DFT results

When CdSiAsP in I2$_{1}$2$_{1}$2$_{1}$ is calculated with r²SCAN, the B is 75.1 GPa.